Within ωB97M-V/SMD//B3LYP-D4 with 12 explicit outer waters, aqueous-phase [Sb(NH3)(OH)3] (singlet seesaw complex) is found to have a total charge on the outer waters from IAO population analysis of -0.22 e.
Within RPBE at r²SCAN's lattice, the N-Na pair (N_{O}–Na_{i}) in alpha-quartz O2Si (P3_221) (q = +1, point group C1) is found to have a mean N–Si distance (defect N to 2 Si neighbours) of 1.730 angstrom.
S substituting for O (S_{O}) in rock-salt MgO (charge state q = 0) was studied in hybrid DFT (HSE06), where its isotropic on-site force constant of S equals 20.7 eV/Å².
the gas-phase dissociative ionization e⁻ + Zr(NEtMe)2 → Zr(NEtMe) + NEtMe⁺ (rearranged) + 2 e⁻ was studied in ωB97M-V//ωB97X-D3(BJ) (remark: not checked against measurements; a ground state's spin is unsure; spin-contaminated), where its thermochemical threshold Eth(0 K) equals 8.97 eV.
Within r²SCAN+rVV10//rev-vdW-DF2, AlH(acac)(ads) → AlH(ads) + acac(ads) on Mo(110) (acac: acetylacetonate) (remark: the same calculation in rev-vdW-DF2 missed its lab check; DFT didn't follow the whole path) is found to have an activation energy (Ea) relative to the adsorbed reactant state of 0.90 eV.
Migration of the C interstitial in V (Im-3m) (highest-energy TS for 3D migration, C neighbors: 8 V) was studied in DFT (r2SCAN) (remark: run without spin, though r2SCAN would give the crystal moments), where its ħω of C (softer of two modes perpendicular to the path, fixed host) equals 81 meV and its higher C vibrational frequency ħω normal to the jump path in a rigid host lattice equals 81 meV.
Within B2GP-PLYP-D3(BJ)//ωB97X-D3(BJ), the gas-phase dissociative ionization e⁻ + GaMe(NiPr2) → GaMe⁺ + NiPr2 + 2 e⁻ (remark: not checked against measurements) is found to have a thermochemical threshold Eth(0 K) of 9.36 eV.
MoO2Cl2 adsorbed on a full inhibitor layer of hexanethiol (bound by HexSH + OH* → C6H13S* + H2O; 4.5 per nm²) on a-Al2O3 with an OH site density of 7.2 sites/nm² (1.11 nm² supercell) was studied in transition-state theory on HSE06-D3(BJ)//r²SCAN+rVV10 (remark: not checked against measurements; one patch of a glass that a learned potential made; the slab has a lower form; with estimated vibrations), where its log10 k_des (k_des in s⁻¹) for desorption of the intact molecule at 250 °C equals 11.5 and its log10 k_des (k_des in s⁻¹) for desorption of the intact molecule at 400 °C equals 12.8.
Within r²SCAN on r²SCAN+rVV10 geometries, a surface O atom (bonded to In, and to C and Al of the adsorbate; 0.7 Å above the adsorbate-free surface's top heavy atom) beside reacted AlMe2Cl (split into CH3AlCl (on O) and CH3 (on O)) on clean a-InGaZnO4 slab (surface coverage 0.86 nm⁻²) (remark: one small patch, and a learned potential made the glass; other products may be lower) is found to have a Bader effective charge of oxygen in the ground state of -1.34 e and a final-state partial charge on O from Bader analysis, including the charge of the core hole of -0.78 e.
The Al-O pair (Al_{Ga}–O_{i}) in beta-Ga2O3 (C2/m) (charge-state-specific ground-state geometry) was studied in DD-r²SCAN (remark: not checked against measurements), where its charge-state transition level (+/0) referenced to the VBM equals 2.10 eV, its pressure coefficient of the (+1/0) transition level relative to the valence band maximum equals -7 meV/GPa and its ∂(E_CBM − ε(+1/0))/∂P equals 52 meV/GPa.
Within PBEsol (partly with r²SCAN force constants) + T-matrix and Boltzmann transport, Ge substituting for B (Ge_{B}) in cubic AsB (defect charge +1, concentration 1e20 cm⁻³, carrier-phonon scattering not included) (remark: the same calculation in r2SCAN missed its lab check on dopants that give free carriers; from a small supercell, whose images affect the defect strongly) is found to have a lattice thermal conductivity (T = 300 K, boundary mean free path Λb = 20 nm) of 19.2 W/m-K, a lattice thermal conductivity (T = 300 K, boundary mean free path Λb = 100 nm) of 55.1 W/m-K and a lattice thermal conductivity (T = 300 K, boundary mean free path Λb = 1000 nm) of 119 W/m-K.
Within ωB97M-V/SMD//B3LYP-D4, acid hydrolysis of the Si–N bond in the silicon nitride cluster model Si(NHSiH3)2(NH2)-NH2 by H3O⁺ in aqueous solution (explicit solvation by 3 further H2O, 1 mol dm⁻³ etchant, by an associative mechanism) (remark: this method missed its lab check) is found to have a free energy of the pre-reaction complex with respect to the isolated reactants at 25 °C of -16.1 kJ/mol, a relative Gibbs energy of intermediate 1 (adduct, 25 °C, separated reactants = 0) of -12.1 kJ/mol, a ΔG(IM2) relative to isolated reactants (adduct, T = 25 °C) of -1.0 kJ/mol, a Gibbs energy ΔG of transition state 3 (involving 2 hydrogen transfers) at 25 °C referenced to the reactants at infinite separation of 0.9 kJ/mol, a Gibbs free energy of the third intermediate (adduct) relative to the separated reactants at 25 °C of -55.6 kJ/mol and a free energy of the Si–N bond-breaking transition state TS4 relative to the isolated reactants at 25 °C of -43.6 kJ/mol.
Rh at an Ni site in a-Ni50Zr50 (mean across local environments, one per site) was studied in DFT (r2SCAN) (remark: not checked against measurements; a learned potential made the glass; only 2 sites gave a value), where its formation energy of the substitutional atom, bulk Rh and Ni references equals -0.81 eV.
O_i defect in amorphous In-Ga-Zn oxide, cation ratio In:Ga:Zn = 10:1:1 (at a site where it rests at charge 0 as a peroxide ion, with O bonded to In at 2.24 Å, Ga at 2.26 Å, In at 2.27 Å, and O bonded to In at 2.14 Å, In at 2.29 Å) was studied in hybrid DFT (HSE06) (remark: a learned potential made the glass; not checked against measurements, and a related check on crystals missed; a single hole may be bound too weakly; one site in one model), where its effective correlation energy U equals -0.67 eV.
Within PBEsol at r²SCAN's lattice, interstitial F next to interstitial H in monoclinic ZrO2 (P21/c) (charge +1, C1 symmetry, local vibrational mode: the 2nd highest of 2, a bend or wag of H across its bond to O) is found to have a harmonic wavenumber ν̃ of 876 cm^-1.
single Re atom on freestanding h-BN monolayer with a 21.8° tilt grain boundary of pentagon-heptagon (5-7) pairs containing B-B bonds was studied in r²SCAN+rVV10 (remark: this method missed its lab check; a second code binds it more weakly), where its −ΔE_ads at the most stable site, relative to the free atom equals 1.33 eV and its saddle-point energy for permeation relative to the free atom equals 0.62 eV.
The B-H pair (B_{C}–H_{i}) in 4H-CSi (4H polytype, charge -1, spin 1/2, on the quasi-cubic site of C, about Cs symmetry, nucleus: Si with 3 C at 1.89 to 1.91 Å and 1 B at 1.93 Å, 2.9 Å from the atom with the most spin, mean of 2 alike) was studied in r²SCAN on HSE06 geometries (remark: this charge is never the stable one), where its local spin population from Voronoi analysis equals 0.048 electrons.
the (111)-oriented fcc Rh/fcc Ir bimetallic interface (the lowest in energy of 3 small samples, listed from the bottom up, strained by up to 0.6%, close-packed rows parallel, with about 25% of the atoms exchanged at random between the two interfacial planes) was studied in DFT (r2SCAN) (remark: the mixing is imposed, and needn't be stable), where its shortest Rh-Ir nearest-neighbor distance across the Ir-on-Rh interface equals 2.68 angstrom.
the short-circuited Ru(0001)/Pca2_1-Hf0.5Zr0.5O2(111)/Ru(0001) heterostructure (6 cation planes thick, ordered alloy, hcp Ru strained to fit the film, abrupt single-domain model, polarization counted from cubic fluorite, with 1/2 N added for each outermost cation at its top interface, polarized away from the top interface, at the interface that the polarization points away from) was studied in r²SCAN+rVV10 (remark: not checked against measurements), where its height of the first electrode layer above the film's outermost cations equals 3.09 angstrom, its first-layer buckling of the electrode equals 0.28 angstrom, its net charge of the nearer electrode half by Bader partitioning, normalised to interface area equals 5.12 e/nm², its average Bader charge of the film's outermost N atoms equals -1.01 e, its average Bader charge of the film's outermost O atoms equals -1.25 e and its maximum protrusion of film nitrogen beyond the film's outermost cations equals 2.10 angstrom.
the MnP-type PtSi(010) / 7 atomic planes of Ta-terminated rock-salt TaN(111) / MnP-type PtSi(010) junction (listed from the bottom up, matched at 1:4:1 surface cells, strained by up to 2.9%, each crystal's close-packed rows turned from the last one's by 15° then 15°) was studied in r²SCAN + Landauer transport (remark: this method missed its lab check on sharp joins of pure metals; an idealized interface; a layer is distorted or partly rebuilt), where its RA product equals 3.65 fΩ m², its mean probability of electron backscattering at the interface equals 60.8 % and its area-normalized Landauer conductance equals 0.1664 ×10¹⁵ S/m².
Within one-shot HSE06 on r²SCAN+rVV10 orbitals and geometries, a rhombohedral HfO2 (111) slab model (space group R3, No. 146, 3 cation layers, no substrate) (indexed with a = 5.1 Å, b = 5.1 Å, c = 5.1 Å, no adsorbates, positive and negative faces defined by the polarization of the unrelaxed slab) (remark: not checked against measurements) is found to have a polymorph energy of the bulk from which the slab was cut, measured from the monoclinic (P21/c) bulk of 211.0 meV per cation.
Within DFT (LDA), Al:Hf0.5Zr0.5O2 in the antipolar Pbca phase, 6.25 cation% Al, with compensating V_O on 1.56% of O sites (in-plane lattice fixed to the polar phase's (111) plane at +3% biaxial strain, most stable orientation of this phase, one Hf15Zr15Al2O63 special quasirandom structure) (remark: not checked against measurements) is found to have a ΔE relative to the m-phase film of 37.3 meV per formula unit.
Within HSE06 ΔSCF on r²SCAN geometries, C substituting for B (C_{B}) in hexagonal BN (at the measured lattice, charge +1, atom: N with 1 C at 1.37 Å and 2 B at 1.49 Å, 1.4 Å from the defect) (remark: such values missed their lab check) is found to have a ΔEB(N 1s) relative to the perfect crystal of 2.67 eV.
TiO2:Al (rutile, 2 Al_Ti + 1 V_O in 8 f.u.) ((101) film, biaxial strain ε = +1%, minimum-energy configuration among those sampled, P1) was studied in HSE06 on r²SCAN+rVV10 geometries (remark: not checked against measurements), where its calculated band gap equals 3.78 eV.
An In atom (bonded to 5 O; 3.54 Å from the defect) at an O vacancy (charge 0; the missing O was bonded to 2 In and 1 Zn; nearest metals In at 1.3 Å, In at 2.2 Å, Zn at 2.8 Å, Ga at 3.2 Å and In at 3.5 Å) in In-Ga-Zn oxide (amorphous, 3:1:1 metal atomic ratio) was studied in DFT (r2SCAN) (remark: such values missed their lab check, which had only other elements; a learned potential made the glass; includes a lasting rearrangement of the glass), where its quadrupole coupling constant C_Q of ¹¹⁵In equals 254 MHz and its EFG tensor asymmetry equals 0.26.
Within harmonic transition-state theory on optB88-vdW//rev-vdW-DF2, the Al(CH3)2Cl2 + CoCl → Al(CH3)Cl2 + Co(CH3)Cl reaction with all species adsorbed on Al/Co-terminated CoAl(110) (remark: the same calculation in rev-vdW-DF2 missed its lab check on barriers; further bonds break past the saddle) is found to have a log10 of the reverse rate constant in s⁻¹ at 300 °C, per site at unit coverages of 9.9.
Within B3LYP-D4/C-PCM, the second transition state in the aqueous cleavage of the Si-O bond of Si(OSiH3)2(CH3)-OSiH3 (a cluster model of a low-k organosilicate) by HO2⁻ (keeping its O-O bond) (3 further explicit waters, etchant at 1 mol/L, associative path; at this point: Si-O breaks) is found to have an interatomic distance r(Si-O) for the bond to the departing group of 2.402 angstrom and an imaginary frequency magnitude of 140 cm^-1.
Within DFT (r2SCAN), Zr substituting for Ge (Zr_{Ge}) in α-quartz GeO2 is found to have a nearest-neighbour Zr–O distance, charge state +2 of 1.89 angstrom, an off-centre displacement of the Zr atom at charge +2 of 1.41 angstrom, a nearest-neighbour Zr–O distance, charge state +1 of 1.91 angstrom, an off-centre displacement of the Zr atom at charge +1 of 0.79 angstrom, a nearest-neighbour Zr–O distance, charge state 0 of 1.96 angstrom and an off-centre displacement of the Zr atom at charge 0 of 0.12 angstrom.
Within r²SCAN+rVV10, the reaction HBr(g) → Br(surface) + 1/2 H2(g) on Br-adsorbed Al(110) (θ = 2.2 Br/nm², initially adsorbate-free surface) (0.90 nm² surface cell) (remark: this method missed its lab check) is found to have an average reaction energy from zero to this coverage of -1.67 eV.
Within r²SCAN with semicore states, an O atom (bonded to 2 In, 1 Ga and 1 Zn at 2.02 to 2.22 Å) in In-Ga-Zn oxide (amorphous, 5:1:6 metal atomic ratio) (no defects, quench #1) (remark: such values missed their lab check; a learned potential made the glass) is found to have a ¹⁷O quadrupolar coupling constant C_Q of -2.17 MHz.
Within B2GP-PLYP-D3(BJ)//ωB97X-D3(BJ), dissociative electron attachment to gas-phase SiH2FBr yielding H⁻ and SiHFBr (remark: not checked against measurements) is found to have a thermochemical threshold Eth(0 K) of 3.34 eV.
a two-atom system of uncharged Cd and Ir in free space (best candidate found for the electronic ground state) was studied in scalar-relativistic r²SCAN, where its energy of the HOMO with the atoms 1.5 Å apart equals -4.81 eV, its energy of the HOMO with the atoms 1.6 Å apart equals -4.80 eV, its energy of the HOMO with the atoms 1.8 Å apart equals -4.28 eV, its energy of the HOMO with the atoms 2 Å apart equals -4.15 eV, its energy of the HOMO with the atoms 2.2 Å apart equals -4.67 eV and its energy of the HOMO with the atoms 2.4 Å apart equals -4.84 eV.